r²SCAN run on largely disordered CaRu in contact with amorphous Al2O3, with 7 O/nm² at the interface (remark: a learned potential made the glass; this method failed its lab check) finished: effective metal work function = 3.008 eV
r²SCAN run on Mn3Ir in contact with amorphous HfO2 (remark: a learned potential made the glass; this method failed a lab check: effective work function on HfO₂) finished: effective metal work function = 4.225 eV
r²SCAN run on crystalline Ag3Au in contact with amorphous HfO2 (remark: a learned potential made the glass; this method failed its lab check) finished: effective metal work function = 4.662 eV
r²SCAN run on largely disordered SrTa in contact with amorphous ZrO2, with 7 O/nm² at the interface (remark: a learned potential made the glass; this method failed its lab check) finished: effective metal work function = 3.438 eV
r²SCAN run on AgMo in contact with amorphous HfO2 (remark: a learned potential made the glass; this method failed a lab check: effective work function on HfO₂) finished: effective metal work function = 3.939 eV
r²SCAN run on crystalline V3Al in contact with amorphous ZrO2, with 7 O/nm² at the interface (remark: a learned potential made the glass; this method failed its lab check) finished: effective metal work function = 3.878 eV
r²SCAN run on Ag3Ni on amorphous Al2O3 (remark: a learned potential made the glass; this method failed a lab check: effective work function on HfO₂) finished: effective metal work function = 4.168 eV
r²SCAN run on crystalline AuMo in contact with amorphous ZrO2, with 4.5 O/nm² at the interface (remark: a learned potential made the glass; this method failed its lab check) finished: effective metal work function = 4.952 eV
r²SCAN run on Ru3Bi in contact with amorphous SiO2 (remark: a learned potential made the glass) finished: effective metal work function = 4.026 eV, work function Φ of the detached electrode = 4.081 eV, W_sep (unrelaxed) = 0.033 J/m2
r²SCAN run on NbW in contact with amorphous Al2O3 (remark: a learned potential made the glass; this method failed a lab check: effective work function on HfO₂) finished: effective metal work function = 3.908 eV
r²SCAN run on crystalline Ag3Nb in contact with amorphous HfO2, with 4.5 O/nm² at the interface (remark: a learned potential made the glass; this method failed its lab check) finished: effective metal work function = 4.571 eV
r²SCAN run on crystalline ZrN in contact with amorphous Al2O3, with 2 O/nm² at the interface (remark: a learned potential made the glass; this method failed its lab check) finished: effective metal work function = 3.825 eV
r²SCAN run on CuGa in contact with amorphous HfSiO4 (remark: a learned potential made the glass; this method failed a lab check: effective work function on HfO₂) finished: effective metal work function = 4.241 eV
r²SCAN run on Ag3Sr in contact with amorphous SiO2 (remark: a learned potential made the glass) finished: effective metal work function = 2.940 eV, work function Φ of the detached electrode = 2.473 eV
r²SCAN run on Ag3Ti in contact with amorphous HfO2 (remark: a learned potential made the glass; this method failed a lab check: effective work function on HfO₂) finished: effective metal work function = 3.770 eV
r²SCAN run on crystalline Hf3Nb in contact with amorphous ZrO2, with 4.5 O/nm² at the interface (remark: a learned potential made the glass; this method failed its lab check) finished: effective metal work function = 3.492 eV